DFT (r2SCAN) run on In1 Mg3 Y4 (R3̄m) finished: shear modulus = 30.5 GPa, Young's modulus = 75.9 GPa, Poisson ratio = 0.24, density = 4.14 g/cm³, hydrostatic bulk modulus = 49.3 GPa, universal anisotropy index = 2.3
DFT (r2SCAN) run on O1 Ta1 (Pm3̄m) finished: shear modulus = 180 GPa, Young's modulus = 445 GPa, Poisson ratio = 0.24, density = 13.2 g/cm³, hydrostatic bulk modulus = 284 GPa, universal anisotropy index = 0.34
DFT (r2SCAN) run on Fe1 Ga2 Ir4 Mn1 (P4/mmm) finished: shear modulus = 107 GPa, Young's modulus = 280 GPa, Poisson ratio = 0.31, density = 15.4 g/cm³, hydrostatic bulk modulus = 248 GPa, universal anisotropy index = 0.45
DFT (r2SCAN) run on V2Pd6Pt (C2/m) finished: shear modulus = 78.6 GPa, Young's modulus = 207 GPa, Poisson ratio = 0.32, density = 11.8 g/cm³, hydrostatic bulk modulus = 186 GPa, universal anisotropy index = 0.76
DFT (r2SCAN) run on zavaritskite (BiOF) finished: shear modulus = 32.7 GPa, Young's modulus = 88.6 GPa, Poisson ratio = 0.35, density = 9.31 g/cm³, hydrostatic bulk modulus = 99.7 GPa, universal anisotropy index = 1.5; vs observed: density = 9.21 g/cm³ (zavaritskite, calculated from X-ray cell)
r²SCAN+rVV10 run on Hf2 Te4 Ti1 (C2/m) finished: shear modulus = 39.4 GPa, Young's modulus = 96.7 GPa, Poisson ratio = 0.23, density = 8.38 g/cm³, hydrostatic bulk modulus = 58.2 GPa, universal anisotropy index = 0.80
DFT (r2SCAN) run on Co1 Cr2 Mn1 Se6 (R3) finished: shear modulus = 36.8 GPa, Young's modulus = 96.2 GPa, Poisson ratio = 0.31, density = 5.92 g/cm³, hydrostatic bulk modulus = 82.1 GPa, universal anisotropy index = 0.21
r²SCAN+rVV10 run on Ba2 Ca1 Sr3 Te6 (C2/m) finished: shear modulus = 21.6 GPa, Young's modulus = 54.0 GPa, Poisson ratio = 0.25, density = 4.85 g/cm³, hydrostatic bulk modulus = 35.6 GPa, universal anisotropy index = 1.1
r²SCAN+rVV10 run on Ag3 Al1 Te4 (I4̄2m) finished: shear modulus = 5.7 GPa, Young's modulus = 16.5 GPa, Poisson ratio = 0.44, density = 5.89 g/cm³, hydrostatic bulk modulus = 49.6 GPa, universal anisotropy index = 4.3
DFT (r2SCAN) run on La2 Mn1 Rh2 (Immm) finished: shear modulus = 16.1 GPa, Young's modulus = 45.3 GPa, Poisson ratio = 0.41, density = 8.04 g/cm³, hydrostatic bulk modulus = 82.7 GPa, universal anisotropy index = 2.2
DFT (r2SCAN) run on In5 Rh1 Yb1 (P4/mmm) finished: shear modulus = 38.6 GPa, Young's modulus = 98.1 GPa, Poisson ratio = 0.27, density = 8.87 g/cm³, hydrostatic bulk modulus = 71.6 GPa, universal anisotropy index = 0.11
DFT (r2SCAN) run on O9 W2 Y2 (P2₁/c) finished: shear modulus = 59.7 GPa, Young's modulus = 156 GPa, Poisson ratio = 0.31, density = 7.27 g/cm³, hydrostatic bulk modulus = 136 GPa, universal anisotropy index = 1.6